According to r2SCAN+rVV10, MoO2Cl2 adsorbed on a full inhibitor layer of acetic acid (bound by AcOH + OH* → C2H3O2* + H2O; 3.4 per nm²), less one molecule per cell, on amorphous SiO2 with 4.1 OH per nm² (1.45 nm² cell) (remark: one patch of a glass that a learned potential made; the slab has a lower form) has a shortest distance from the molecule's Mo to the surface's O of 2.43 Å, a height of the precursor Mo atom above the topmost heavy atom of the undisturbed layer of -1.4 Å and a q_Bader of the adsorbed molecule of -0.03 e.
At the transition-state theory on RPBE//r2SCAN+rVV10 level, the reaction SiH2(g) + Cl* → SiH2Cl* (insertion in a surface bond) at a surface Si atom that is rebonded to a step on Cl/Si(001)-(2×1) with rebonded SB-type steps (lateral cell area of 4.73 nm²) (remark: not checked against measurements; a higher saddle may lie on the way) shows a log10 of the rate constant in s⁻¹ from the adsorbed state at 400 °C of 5.3, a log10 of the rate constant in s⁻¹ from the adsorbed state at 600 °C of 7.1, a log10 of the rate constant in s⁻¹ from the adsorbed state at 800 °C of 8.3 and a log10 of the rate constant in s⁻¹ from the adsorbed state at 1000 °C of 9.1.
At the scalar-relativistic Hartree-Fock level, the Be + Ge system (two neutral atoms in free space) (energies in the center-of-mass system, collision at zero impact parameter, lowest state found) (remark: not checked against measurements) shows a minimum internuclear distance at a collision energy of 1000 eV of 0.3067 Å and a minimum internuclear distance at a collision energy of 3000 eV of 0.1856 Å.
At the r2SCAN+rVV10 level, tetragonal P42/nmc HfO2 with Gd substituting 6.25% of the cation sites and charge-compensating vacancies on 1.56% of the O sites (fully relaxed Hf30Gd2O63 supercell, one special quasi-random structure) shows an ECN(Gd) of 7.8, an average length of bonds to Gd of 2.342 Å, an ECN(Hf) of 6.7, an average length of bonds to Hf of 2.141 Å, an ECN(O) of 3.4 and an average length of bonds to O of 2.151 Å.
According to RPBE, a 6-atom Co cluster on Ru(0001), with a quarter layer of O in hcp hollows (2×2) (lowest form found, unreacted with the surface) (remark: the same calculation in r2SCAN+rVV10 missed its lab check; a much lower form may have been missed; a larger cell may hold a lower, longer shape; rests on an intact structure that is metastable against reacting with the surface) has an energy gain per atom on clustering of isolated adatoms (positive if clustering is favorable) of 0.64 eV, an E_detach (one atom to an isolated adatom) of 0.63 eV, an energy per atom relative to the bulk metal of 0.92 eV, an average energy per atom needed to remove all atoms of the cluster from the surface to vacuum as free atoms of 3.43 eV, a fragmentation energy into adsorbed clusters of 4 and 2 atoms of 0.85 eV and a fragmentation energy into adsorbed clusters of 3 and 3 atoms of 0.34 eV.
At the DD-PBE0 level, interstitial H in amorphous Ga-Zn oxide (Ga:Zn = 1:2) (156-atom sample no. 2, Fermi level at the conduction band minimum, against ½H2) (remark: a learned potential made the glass; not checked against measurements) shows a defect formation energy at the lowest-energy site, q = +1 of -0.58 eV and a ΔEf(q = -1) at the lowest-energy site, with q = -1 limited to the hydride of -0.03 eV.
According to RPBE//rev-vdW-DF2, the reaction cyclo[CCHCHCHCHCH]* → CHCHCHCHCHC* on Si-terminated tetragonal MoSi2(112) (remark: not checked against measurements) has a reaction energy with each species adsorbed separately of 1.23 eV.
According to HSE06, an oxygen divacancy in θ-Al2O3 in No. 12 (minimum-energy configuration at every charge state) (remark: not checked against measurements) has a relaxation volume at charge +2, Fermi level at the top of the valence band of 1.7 Å^3, a ΔV_rel (q = +2, EF = EC) of 16.2 Å^3, a biaxial strain coefficient of the formation energy ((001) plane, tensile strain positive) in charge state +2, Fermi energy at the valence-band maximum of 32 meV/% and a strain derivative of the defect formation energy under uniaxial tension along [100], charge state +2, Fermi level at the VBM of -10 meV/%.
At the r2SCAN+rVV10 level, antipolar Pbca-HfO2 with 9.38% of the host cations replaced by barium and 4.69% of the oxygen sites left vacant to compensate (fully relaxed Hf29Ba3O61 supercell, one special quasi-random structure) (remark: not checked against measurements) shows a shortest pseudocubic lattice parameter of 5.032 Å, an intermediate pseudocubic lattice constant of 5.144 Å and a longest pseudocubic lattice parameter of 5.275 Å.
According to RPBE//rev-vdW-DF2, BiI3-type VBr3 (remark: not checked against measurements; open d shells are described poorly without a U) has a ΔEf (from solid V and Br₂ gas) of -0.87 eV per atom.
According to transition-state theory on rev-vdW-DF2//r2SCAN+rVV10, the reaction TaCl5 → TaCl4* + Cl* at a full inhibitor layer of aniline (bound by aniline → C6H6N* + ½ H2; 2.0 per nm²) on bare W(110) (1.48 nm² cell, gas at 10 Pa) (remark: not checked against measurements; the inhibitors move aside, over an unknown barrier; with estimated vibrations) has a log10 of the site-normalized net reaction rate in s⁻¹ at 250 °C, with competing channels neglected of 4.1, a log10 of the site-normalized net reaction rate in s⁻¹ at 400 °C, with competing channels neglected of 4.0 and a log10 of the site-normalized net reaction rate in s⁻¹ at 550 °C, with competing channels neglected of 4.0.
According to HSE06, tetragonal (P42/nmc) HfO2 with Zr on 75% of the cation sites (stress-free, one quasi-random Zr24Hf8O64 cell) has a shortest pseudocubic lattice parameter of 5.070 Å, an intermediate pseudocubic lattice constant of 5.070 Å and a longest pseudocubic lattice parameter of 5.197 Å.
According to r2SCAN+rVV10, a freestanding anatase-phase (I41/amd) TiO2 nanosheet with (100) faces and 7 cation layers (no adsorbates) (remark: not checked against measurements; the k-mesh can miss a band edge) has an E_vac − E_CBM(bulk) averaged over both faces of 4.83 eV.
At the r2SCAN+rVV10//rev-vdW-DF2 level, the reaction CH3C(C)O* → CH2C(C)O* + H* on Mo(321) (remark: not checked against measurements) shows a reaction energy with each species adsorbed separately of -0.22 eV.
At the harmonic transition-state theory on rev-vdW-DF2 level, the surface reaction NH3_ads + I_ads → NH2_ads + HI_ads on Si-terminated TaSi2(10-12) (remark: this method missed its lab check on barriers; the surface itself rearranges) shows a log10 of the forward rate coefficient in s⁻¹ per surface site at 200 °C, for unit coverages of the reactants of -1.7, a log10 of the forward rate coefficient in s⁻¹ per surface site at 300 °C, for unit coverages of the reactants of 0.9 and a log10 of the forward rate coefficient in s⁻¹ per surface site at 400 °C, for unit coverages of the reactants of 2.7.
At the r2SCAN+rVV10 level, a free-standing (010) film of 6 cation layers cut from antipolar orthorhombic (Pbca) ZrO2 (indexed on a 10.1 × 5.3 × 5.1 Å cell, with 2 H2O taken up on each face per 51 Å² cell) (remark: the same calculation in HSE06 missed its lab check; sensitive to the arrangement of H; the k-mesh can miss a band edge) shows an ionisation energy from the bulk band edge (mean of both faces) of 7.22 eV.